First-principles data

formula	system	theory	result
gaseous ZrCl4(py)⁻	doublet, anion of: tetrachloro(pyridine)zirconium	ωB97X-D3(BJ)	min. Zr-Cl distance (centre to ligand) 2.400 angstrom; longest centre–ligand distance r_max(Zr–Cl) 2.445 angstrom; Zr–N distance 2.100 angstrom; Cl-Zr-Cl bond angle (min.) 89 °; max. bond angle Cl-Zr-Cl 180 °; smallest Cl–Zr–N bond angle 90 °
gaseous ZrCl3(dmp)	dmp: 3-dimethylaminopropyl	PBE0-D3(BJ)	smallest Zr-Cl interatomic distance, central atom to ligand 2.360 angstrom; longest Zr-Cl bond length, centre to ligand 2.379 angstrom; d(Zr-C), centre to ligand 2.228 angstrom; d(Zr-N), centre to ligand 2.436 angstrom; IAO partial charge of the central Zr atom 1.31 e; Bader charge of the central Zr atom 2.34 e
gaseous ZrCl3(O2CH)⁻	doublet, anion of: trichloro(formato)zirconium	ωB97X-D3(BJ)	min. Zr-Cl distance (centre to ligand) 2.422 angstrom; longest centre–ligand distance r_max(Zr–Cl) 2.456 angstrom; min. Zr-O distance (centre to ligand) 2.275 angstrom; longest centre–ligand distance r_max(Zr–O) 2.283 angstrom; Cl-Zr-Cl bond angle (min.) 106 °; max. bond angle Cl-Zr-Cl 114 °
gaseous ZrCl3(SMe)	-	PBE0-D3(BJ)	smallest Zr-Cl interatomic distance, central atom to ligand 2.319 angstrom; longest Zr-Cl bond length, centre to ligand 2.336 angstrom; d(Zr-S), centre to ligand 2.380 angstrom; IAO partial charge of the central Zr atom 1.19 e; Bader charge of the central Zr atom 2.29 e
gaseous ZrCl4(CO)⁺	doublet, cation of: carbonyltetrachlorozirconium	ωB97X-D3(BJ)	min. Zr-Cl distance (centre to ligand) 2.269 angstrom; longest centre–ligand distance r_max(Zr–Cl) 2.447 angstrom; Zr–C distance 2.475 angstrom; smallest C–Zr–Cl bond angle 81 °; widest C–Zr–Cl angle 146 °; Cl-Zr-Cl bond angle (min.) 64 °
gaseous ZrCl3(O2CH)	-	PBE0-D3(BJ)	smallest Zr-Cl interatomic distance, central atom to ligand 2.321 angstrom; longest Zr-Cl bond length, centre to ligand 2.333 angstrom; smallest Zr-O interatomic distance, central atom to ligand 2.172 angstrom; longest Zr-O bond length, centre to ligand 2.229 angstrom; IAO partial charge of the central Zr atom 1.41 e; Bader charge of the central Zr atom 2.48 e
gaseous ZrCl4(OH2)	-	PBE0-D3(BJ)	smallest Zr-Cl interatomic distance, central atom to ligand 2.329 angstrom; longest Zr-Cl bond length, centre to ligand 2.365 angstrom; d(Zr-O), centre to ligand 2.374 angstrom; IAO partial charge of the central Zr atom 1.29 e; Bader charge of the central Zr atom 2.43 e
gaseous ZrCl3(NC4H8)	NC4H8: pyrrolidino	PBE0-D3(BJ)	smallest Zr-Cl interatomic distance, central atom to ligand 2.342 angstrom; longest Zr-Cl bond length, centre to ligand 2.355 angstrom; d(Zr-N), centre to ligand 1.968 angstrom; IAO partial charge of the central Zr atom 1.30 e; Bader charge of the central Zr atom 2.37 e
gaseous ZrCl4(NH3)	-	PBE0-D3(BJ)	smallest Zr-Cl interatomic distance, central atom to ligand 2.344 angstrom; longest Zr-Cl bond length, centre to ligand 2.354 angstrom; d(Zr-N), centre to ligand 2.417 angstrom; IAO partial charge of the central Zr atom 1.28 e; Bader charge of the central Zr atom 2.42 e
gaseous ZrCl3(hfac)	hfac: hexafluoroacetylacetonato	PBE0-D3(BJ)	smallest Zr-Cl interatomic distance, central atom to ligand 2.328 angstrom; longest Zr-Cl bond length, centre to ligand 2.343 angstrom; smallest Zr-O interatomic distance, central atom to ligand 2.099 angstrom; longest Zr-O bond length, centre to ligand 2.186 angstrom; IAO partial charge of the central Zr atom 1.40 e; Bader charge of the central Zr atom 2.50 e
gaseous ZrCl4(OMe2)	name: tetrachloro(dimethyl ether)zirconium	ωB97X-D3(BJ)	min. Zr-Cl distance (centre to ligand) 2.330 angstrom; longest centre–ligand distance r_max(Zr–Cl) 2.358 angstrom; Zr–O distance 2.364 angstrom; Cl-Zr-Cl bond angle (min.) 96 °; max. bond angle Cl-Zr-Cl 120 °; smallest Cl–Zr–O bond angle 80 °